Simulation summary

bare Ru(0001) versus hydroxylated monoclinic ZrO2(-111), with 4.5 bridging OH per nm², initial uptake of tricarbonyl(trimethylenemethane)ruthenium after the inhibitor trimethoxy(propyl)silane (100 Pa; a layer with a one-molecule gap in each cell wherever it stays), precursor at 10 Pa | transition-state theory on r²SCAN+rVV10 (no better than guessing on published processes) (remark: this method missed its lab check on sticking probabilities; first steps on ideal surfaces, not a film's selectivity; the limits are for a further step that takes 1 s or no time; this approach missed its lab check on selectivity; uptake on Ru(0001) may be too high; uptake on ZrO2 may be too low) | lower bound on the orders of magnitude by which uptake is faster on Ru(0001) than on ZrO$_2$ at 150 °C: 0.0 | lower bound on the orders of magnitude by which uptake is faster on Ru(0001) than on ZrO$_2$ at 250 °C: 6.0 | lower bound on the orders of magnitude by which uptake is faster on Ru(0001) than on ZrO$_2$ at 350 °C: 5.7 | upper limit of log10(R_Ru(0001)/R_ZrO$_2$) for uptake at 150 °C: 14.0 | upper limit of log10(R_Ru(0001)/R_ZrO$_2$) for uptake at 250 °C: 12.8 | upper limit of log10(R_Ru(0001)/R_ZrO$_2$) for uptake at 350 °C: 11.5